According to r2SCAN+rVV10//rev-vdW-DF2, CH2C(CH)NH2 on the θ-CuAl2(101) surface terminated by Al and Cu (remark: the same calculation in rev-vdW-DF2 missed its lab check; the surface itself rearranges) has a formation energy (against CH4(g), NH3(g) and H2(g)) of 3.43 eV.
According to optB88-vdW//rev-vdW-DF2, CH3CH2O* on PhEt-covered Mo(110) (1.7 PhEt nm⁻²) (1.75 nm² cell, PhEt: ethylbenzene) (remark: the same calculation in rev-vdW-DF2 missed its lab check on clean surfaces; the search may have missed a lower arrangement of the layer) has a formation energy (against CH4(g), H2O(g) and H2(g)) of -0.12 eV.
According to r2SCAN+rVV10//rev-vdW-DF2, CH3CHCCHCCHCH adsorbed on the Co/Si-terminated CoSi2(110) surface (remark: the same calculation in rev-vdW-DF2 missed its lab check) has a formation energy (against CH4(g) and H2(g)) of 6.51 eV.
According to hybrid DFT (HSE06), F at an interstitial site in amorphous In-Ga-Zn oxide (In:Ga:Zn = 1:3:2 at. ratio) (at a site where it rests at charge -1 as a fluoride ion, with F bonded to Zn at 1.95 Å, Ga at 1.98 Å, Fermi level at the conduction band minimum, against ½F2) (remark: a learned potential made the glass; not checked against measurements; one site in one model) has a formation energy (charge -1) of -3.45 eV.
At the RPBE//rev-vdW-DF2 level, CHOH adsorbed on Ru(10-15) precovered with 2.2 tmm per nm² (1.35 nm² cell, tmm: trimethylenemethane) (remark: the same calculation in rev-vdW-DF2 missed its lab check on clean surfaces; the layer rearranges into a lower form than its reference; the layer has a lower arrangement that the search missed; the search may have missed a lower arrangement of the layer) shows a formation energy (against CH4(g), H2O(g) and H2(g)) of 1.61 eV and a change in adsorption energy from the clean surface (positive if weaker) of 0.11 eV.
At the RPBE//rev-vdW-DF2 level, H* on Si-terminated NbSi2(10-12) pre-covered with 11.7 Si nm⁻² (1.53 nm² cell) (remark: the same calculation in rev-vdW-DF2 missed its lab check on clean surfaces; the layer has a lower arrangement that the search missed) shows a formation energy (against H2(g)) of -0.43 eV and a change in adsorption energy from the clean surface (positive if weaker) of -0.12 eV.
At the DFT (r2SCAN) level, In-on-Hf substitutional defect near the amorphous HfO2/amorphous InGaZn4O7 heterointerface (0.6 Å into the amorphous HfO2 from interface 2, at a site bonded to 7 O, Fermi level at the VBM of amorphous InGaZn4O7, against tetragonal In and hcp Hf) (remark: one site in one model; not converged with the cell's size; not checked against measurements) shows a formation energy (charge +1) of 6.85 eV, a formation energy (charge 0) of 7.68 eV and a formation energy (charge -1) of 7.95 eV.
According to DFT (r2SCAN), interstitial H near the Al2O3/InP(001) interface, the InP being In-terminated (4.4 Å into the amorphous Al2O3 from interface 1, the upper cation-terminated (001) face of InP against Al2O3, bonded to 1 O at charge +1, bonded to 2 Al at charge -1, Fermi level at the VBM of InP, against H2 molecules) (remark: one site in one model; its depth differs with its charge; not checked against measurements) has a formation energy (charge +1) of -1.74 eV.